According to LAK on r2SCAN geometries, a Ga atom (bonded to 4 O; 3.43 Å from the defect) at an O vacancy with one H 4.8 Å away (charge -1; as H on metal; the missing O was bonded to 1 In and 2 Zn; the metals nearest to the vacant site are In at 1.4 Å, Zn at 2.0 Å, Zn at 2.5 Å, Zn at 3.1 Å and Zn at 3.3 Å) in amorphous multicomponent oxide with In, Ga and Zn cations in a mole ratio of 1:1:2 (remark: such values missed their lab check; a learned potential made the glass; metals trap two of the electrons, and in HSE06 such forms are almost never as stable as charge +1) has a quadrupole coupling C_Q of ⁷¹Ga of 11.0 MHz.

At the RPBE//rev-vdW-DF2 level, MoO2Br2 on a tetragonal MoSi2(110) surface terminated by both Mo and Si atoms (remark: the same calculation in rev-vdW-DF2 missed its lab check) shows an adsorption energy (negative if bound) of -2.15 eV and a formation energy (against Mo(s), HBr(g), H2O(g) and H2(g)) of -3.02 eV.

At the HSE06-D3(BJ)//r2SCAN+rVV10 with a CCSD(T) cluster correction level, the reaction Si-H* + Si3H8 → Si-SiH2(SiH3)* + SiH4 (ligand exchange on a hydrogen-ended surface) on dimerized silicon (100)-(2×1) with one Si–H bond per dimer atom (computational cell spanning 1.18 nm^2) (remark: not checked against measurements) shows an adsorption energy before reaction (negative if bound) of -0.61 eV, a reaction energy (from the separated reactants to the separated products) of -0.55 eV, a reaction energy (from the separated reactants to the adsorbed products, before desorption) of -0.76 eV and a desorption energy of the gaseous product of 0.21 eV.

According to DFT (r2SCAN), Ti substituting for Al at the Σ7 (321)[-111] symmetric tilt grain boundary in CsCl-type RuAl (substituting for Al 2.9 Å from the boundary plane, one solute atom per 1.00 nm²) (remark: not checked against measurements) has a segregation energy from a substitutional site in bulk RuAl (negative if bound) of 0.03 eV.

At the DFT (r2SCAN) level, an O atom (bonded to 1 In, 1 Ga and 2 Zn; 3.39 Å from the defect) at interstitial H (charge -1; as H on metal; nearest metals Zn at 1.6 Å, Zn at 1.7 Å, Zn at 2.9 Å, Zn at 3.1 Å and Zn at 3.2 Å) in amorphous multicomponent oxide with In, Ga and Zn cations in a mole ratio of 1:3:6 (remark: not checked against measurements; a learned potential made the glass; usually not the lowest form at this charge; includes a lasting rearrangement of the glass; without the cell's charged background, about 0.2 eV higher per unit of positive charge; with the core hole its sign may differ) shows an initial-state O 1s binding-energy shift (relative to its element's mean in the defect-free film) of 0.61 eV and an initial-state O 1s binding-energy shift (relative to the same atom without the defect) of -0.08 eV.

According to RPBE on r2SCAN geometries, Ti dissolved in Mo3Al (Pm-3n, cubic) (rich limits from the elemental reference phases or the onset of spontaneous vacancy formation, neglecting secondary compound phases) (remark: the same calculation in r2SCAN missed its lab check; this route is in doubt) has an equilibrium activation energy of diffusion by Mo vacancies, from its most stable site (Mo-rich) of 6.24 eV and an equilibrium activation energy of diffusion by Mo vacancies, from its most stable site (Al-rich) of 5.93 eV.

According to hybrid DFT (HSE06), Al incorporated on the Sn sublattice in rutile stannic oxide (neutral charge state with 1 unpaired electron) has an on-site force constant of Al (softest direction) of 12.1 eV/Å², an on-site force constant of Al (intermediate direction) of 14.8 eV/Å² and an on-site force constant of Al (stiffest direction) of 17.5 eV/Å².

According to r2SCAN+rVV10, the reaction Zn-O + H2 → Zn-H + H-O of one molecule with one Zn-O bond in amorphous ZnSnO3 (at one 2.07 Å bond picked for a low transition state, with the attacked Zn bonded to 4 O, and the leaving O to 3 Zn and 1 Sn at angles of 97°, 111° and 125° to the bond) (remark: a learned potential made the glass; reducing the cations instead may be far more favourable; includes a lasting rearrangement of the glass) has a zero-point correction to the transition-state energy (relative to the free gas and the empty glass) of 0.11 eV and a zero-point correction to the reaction energy (from the free gas and the empty glass) of 0.22 eV.

According to ωB97M-V//r2SCAN+rVV10, the ligand transfer O* + NbCl5 → O-NbCl4* + Cl*, which hands Cl to a top Al atom (originally bonded to 3 O) on bare a-Al2O3 (in-plane supercell area: 1.11 nm2) (remark: not checked against measurements; one patch of a glass that a learned potential made) has a reaction energy (from the separated reactants to the product) of -2.44 eV.

According to r2SCAN with HSE06 band edges, Co incorporated on the Ti sublattice in anatase titania (I41/amd, tetragonal) (remark: less sure for a partly filled d or f shell; the host's gap is unsure; this method missed its lab check) has a transition level above valence band (+4/+1) of 0.82 eV, a transition level below conduction band (+4/+1) of 2.81 eV, a transition level above valence band (+1/0) of 1.02 eV and a transition level below conduction band (+1/0) of 2.61 eV.

According to DFT (r2SCAN), Fe incorporated on the Ti sublattice in Ti2AlN (P63/mmc, hexagonal) (remark: not checked against measurements) has a solution energy (against bulk Fe and bulk Ti) of 2.49 eV.

According to harmonic transition-state theory on RPBE//rev-vdW-DF2, the reaction Ir(C2H4)2(acac)* → Ir(CH3C(O)CC(CH3)O)(C2H4)2* + H* on Ir(211) precovered with 4.4 Al per nm² (1.82 nm² cell, acac: acetylacetonate) (remark: the barrier may be far too high, as the path may not begin at the reactant's lowest pose; may be too fast, as any rise to the separated fragments isn't counted) has a log10 of the reaction probability per collision from the gas (300 °C) of -0.2.